Calculations on an isolated system of two neutral silver atoms (lowest-lying state found, unrestricted orbitals) with scalar-relativistic ωB97M-V (remark: unlike r2SCAN's) yield a number of spin-up minus spin-down electrons with the atoms 1.1 Å apart of 4.
Calculations on a single gas-phase pair of neutral Li and Ne atoms (lowest-lying state found, unrestricted orbitals) with scalar-relativistic r2SCAN yield a number of spin-up minus spin-down electrons with the atoms 1.2 Å apart of 1, a number of spin-up minus spin-down electrons with the atoms 1.3 Å apart of 1, a number of spin-up minus spin-down electrons with the atoms 1.4 Å apart of 1, a number of spin-up minus spin-down electrons with the atoms 1.5 Å apart of 1, a number of spin-up minus spin-down electrons with the atoms 1.6 Å apart of 1 and a number of spin-up minus spin-down electrons with the atoms 1.8 Å apart of 1.
Calculations on a single gas-phase pair of neutral Al and Tc atoms (lowest-lying state found, unrestricted orbitals) with scalar-relativistic r2SCAN yield a number of spin-up minus spin-down electrons with the atoms 1.3 Å apart of 2, a number of spin-up minus spin-down electrons with the atoms 1.4 Å apart of 2, a number of spin-up minus spin-down electrons with the atoms 1.5 Å apart of 4, a number of spin-up minus spin-down electrons with the atoms 1.6 Å apart of 4, a number of spin-up minus spin-down electrons with the atoms 1.8 Å apart of 4 and a number of spin-up minus spin-down electrons with the atoms 2 Å apart of 4.
With scalar-relativistic PBE0, we obtain for a single gas-phase pair of neutral He and Sr atoms (lowest-lying state found, unrestricted orbitals) (remark: unlike r2SCAN's) a number of spin-up minus spin-down electrons with the atoms 0.1 Å apart of 2, a number of spin-up minus spin-down electrons with the atoms 0.45 Å apart of 0.00 and a number of spin-up minus spin-down electrons with the atoms 0.5 Å apart of 0.00.
With scalar-relativistic r2SCAN, we obtain for an isolated pair of neutral Zr and La atoms (lowest electronic state found, spin-unrestricted) a number of spin-up minus spin-down electrons with the atoms 1.4 Å apart of 3, a number of spin-up minus spin-down electrons with the atoms 1.5 Å apart of 3, a number of spin-up minus spin-down electrons with the atoms 1.6 Å apart of 3, a number of spin-up minus spin-down electrons with the atoms 1.8 Å apart of 1 and a number of spin-up minus spin-down electrons with the atoms 2 Å apart of 1.
Calculations on a single gas-phase pair of neutral F and Tc atoms (lowest-lying state found, unrestricted orbitals) with scalar-relativistic r2SCAN yield a number of spin-up minus spin-down electrons with the atoms 0.2 Å apart of 2, a number of spin-up minus spin-down electrons with the atoms 0.25 Å apart of 2, a number of spin-up minus spin-down electrons with the atoms 0.3 Å apart of 2, a number of spin-up minus spin-down electrons with the atoms 0.35 Å apart of 2, a number of spin-up minus spin-down electrons with the atoms 0.4 Å apart of 2 and a number of spin-up minus spin-down electrons with the atoms 0.45 Å apart of 2.
With scalar-relativistic PBE0, we obtain for a single gas-phase pair of neutral Se and Pd atoms (lowest-lying state found, unrestricted orbitals) (remark: unlike r2SCAN's) a number of spin-up minus spin-down electrons with the atoms 0.3 Å apart of 2, a number of spin-up minus spin-down electrons with the atoms 0.4 Å apart of 0.00 and a number of spin-up minus spin-down electrons with the atoms 1 Å apart of 0.00.
Calculations on a single gas-phase pair of neutral K and Mn atoms (lowest-lying state found, unrestricted orbitals) with scalar-relativistic r2SCAN yield a number of spin-up minus spin-down electrons with the atoms 0.2 Å apart of 0.00, a number of spin-up minus spin-down electrons with the atoms 0.25 Å apart of 0.00, a number of spin-up minus spin-down electrons with the atoms 0.3 Å apart of 0.00, a number of spin-up minus spin-down electrons with the atoms 0.35 Å apart of 0.00, a number of spin-up minus spin-down electrons with the atoms 0.4 Å apart of 0.00 and a number of spin-up minus spin-down electrons with the atoms 0.45 Å apart of 0.00.
With scalar-relativistic r2SCAN, we obtain for a single gas-phase pair of neutral Tc and Cd atoms (lowest-lying state found, unrestricted orbitals) a number of spin-up minus spin-down electrons with the atoms 0.35 Å apart of 5, a number of spin-up minus spin-down electrons with the atoms 0.4 Å apart of 3, a number of spin-up minus spin-down electrons with the atoms 0.45 Å apart of 3, a number of spin-up minus spin-down electrons with the atoms 0.5 Å apart of 5, a number of spin-up minus spin-down electrons with the atoms 0.6 Å apart of 1 and a number of spin-up minus spin-down electrons with the atoms 0.7 Å apart of 1.
With scalar-relativistic r2SCAN, we obtain for an isolated pair of neutral Fe and Xe atoms (lowest electronic state found, spin-unrestricted) a number of spin-up minus spin-down electrons with the atoms 0.3 Å apart of 0.00, a number of spin-up minus spin-down electrons with the atoms 0.35 Å apart of 4, a number of spin-up minus spin-down electrons with the atoms 0.4 Å apart of 2, a number of spin-up minus spin-down electrons with the atoms 0.45 Å apart of 0.00, a number of spin-up minus spin-down electrons with the atoms 0.5 Å apart of 0.00 and a number of spin-up minus spin-down electrons with the atoms 0.6 Å apart of 0.00.
Calculations on a single gas-phase pair of neutral Co and Re atoms (lowest-lying state found, unrestricted orbitals) with scalar-relativistic LDA (remark: unlike r2SCAN's) yield a number of spin-up minus spin-down electrons with the atoms 0.6 Å apart of 2, a number of spin-up minus spin-down electrons with the atoms 1.1 Å apart of 2, a number of spin-up minus spin-down electrons with the atoms 1.5 Å apart of 2 and a number of spin-up minus spin-down electrons with the atoms 2 Å apart of 4.
With scalar-relativistic r2SCAN, we obtain for a single gas-phase pair of neutral Co and In atoms (lowest-lying state found, unrestricted orbitals) (remark: spin-contaminated, so the true ground state's may differ) a number of spin-up minus spin-down electrons with the atoms 0.3 Å apart of 0.00, a number of spin-up minus spin-down electrons with the atoms 0.45 Å apart of 2, a number of spin-up minus spin-down electrons with the atoms 1.4 Å apart of 0.00 and a number of spin-up minus spin-down electrons with the atoms 1.8 Å apart of 2.
Calculations on a single gas-phase pair of neutral He and Hf atoms (lowest-lying state found, unrestricted orbitals) with scalar-relativistic LDA (remark: unlike r2SCAN's) yield a number of spin-up minus spin-down electrons with the atoms 0.15 Å apart of 4, a number of spin-up minus spin-down electrons with the atoms 0.2 Å apart of 4 and a number of spin-up minus spin-down electrons with the atoms 0.4 Å apart of 2.
With scalar-relativistic PBE0, we obtain for an isolated pair of neutral Kr and Ag atoms (lowest electronic state found, spin-unrestricted) (remark: unlike r2SCAN's) a number of spin-up minus spin-down electrons with the atoms 0.4 Å apart of 3.
With scalar-relativistic ωB97M-V, we obtain for a single gas-phase pair of neutral Zn and Hf atoms (lowest-lying state found, unrestricted orbitals) (remark: unlike r2SCAN's) a number of spin-up minus spin-down electrons with the atoms 1.8 Å apart of 2 and a number of spin-up minus spin-down electrons with the atoms 2 Å apart of 2.
Calculations on a single gas-phase pair of neutral Nb and Lu atoms (lowest-lying state found, unrestricted orbitals) with scalar-relativistic PBE0 (remark: unlike r2SCAN's) yield a number of spin-up minus spin-down electrons with the atoms 1.4 Å apart of 2, a number of spin-up minus spin-down electrons with the atoms 1.5 Å apart of 2, a number of spin-up minus spin-down electrons with the atoms 1.6 Å apart of 2 and a number of spin-up minus spin-down electrons with the atoms 1.8 Å apart of 2.
Calculations on a single gas-phase pair of neutral Rb and Tl atoms (lowest-lying state found, unrestricted orbitals) with scalar-relativistic r2SCAN yield a number of spin-up minus spin-down electrons with the atoms 1.4 Å apart of 2, a number of spin-up minus spin-down electrons with the atoms 1.5 Å apart of 2, a number of spin-up minus spin-down electrons with the atoms 1.6 Å apart of 2, a number of spin-up minus spin-down electrons with the atoms 1.8 Å apart of 2, a number of spin-up minus spin-down electrons with the atoms 2 Å apart of 2 and a number of spin-up minus spin-down electrons with the atoms 2.2 Å apart of 2.
Calculations on a single gas-phase pair of neutral Te and Re atoms (lowest-lying state found, unrestricted orbitals) with scalar-relativistic r2SCAN yield a number of spin-up minus spin-down electrons with the atoms 0.4 Å apart of 1, a number of spin-up minus spin-down electrons with the atoms 0.6 Å apart of 1, a number of spin-up minus spin-down electrons with the atoms 0.7 Å apart of 1, a number of spin-up minus spin-down electrons with the atoms 0.8 Å apart of 1, a number of spin-up minus spin-down electrons with the atoms 0.9 Å apart of 1 and a number of spin-up minus spin-down electrons with the atoms 1 Å apart of 1.
Calculations on an isolated system of two neutral neon atoms (lowest-lying state found, unrestricted orbitals) with scalar-relativistic r2SCAN yield a number of spin-up minus spin-down electrons with the atoms 0.9 Å apart of 2, a number of spin-up minus spin-down electrons with the atoms 1 Å apart of 2, a number of spin-up minus spin-down electrons with the atoms 1.1 Å apart of 0.00, a number of spin-up minus spin-down electrons with the atoms 1.2 Å apart of 0.00, a number of spin-up minus spin-down electrons with the atoms 1.3 Å apart of 0.00 and a number of spin-up minus spin-down electrons with the atoms 1.4 Å apart of 0.00.
Calculations on a single gas-phase pair of neutral B and K atoms (lowest-lying state found, unrestricted orbitals) with scalar-relativistic r2SCAN yield a number of spin-up minus spin-down electrons with the atoms 2.2 Å apart of 2.
With scalar-relativistic r2SCAN, we obtain for an isolated pair of neutral P and Sb atoms (lowest electronic state found, spin-unrestricted) a number of spin-up minus spin-down electrons with the atoms 2.2 Å apart of 0.00.
Calculations on a single gas-phase pair of neutral Mn and Fe atoms (lowest-lying state found, unrestricted orbitals) with scalar-relativistic r2SCAN yield a number of spin-up minus spin-down electrons with the atoms 0.3 Å apart of 1, a number of spin-up minus spin-down electrons with the atoms 0.35 Å apart of 1, a number of spin-up minus spin-down electrons with the atoms 0.4 Å apart of 1, a number of spin-up minus spin-down electrons with the atoms 0.45 Å apart of 1, a number of spin-up minus spin-down electrons with the atoms 0.5 Å apart of 1 and a number of spin-up minus spin-down electrons with the atoms 0.6 Å apart of 3.
Calculations on a single gas-phase pair of neutral N and Br atoms (lowest-lying state found, unrestricted orbitals) with scalar-relativistic Hartree-Fock (remark: unlike r2SCAN's) yield a number of spin-up minus spin-down electrons with the atoms 0.2 Å apart of 2, a number of spin-up minus spin-down electrons with the atoms 0.25 Å apart of 2, a number of spin-up minus spin-down electrons with the atoms 0.3 Å apart of 4, a number of spin-up minus spin-down electrons with the atoms 0.35 Å apart of 4 and a number of spin-up minus spin-down electrons with the atoms 0.5 Å apart of 2.
Calculations on a single gas-phase pair of neutral Ru and Ba atoms (lowest-lying state found, unrestricted orbitals) with scalar-relativistic MP2 (remark: unlike r2SCAN's) yield a number of spin-up minus spin-down electrons with the atoms 0.7 Å apart of 2, a number of spin-up minus spin-down electrons with the atoms 0.9 Å apart of 2 and a number of spin-up minus spin-down electrons with the atoms 2.2 Å apart of 0.00.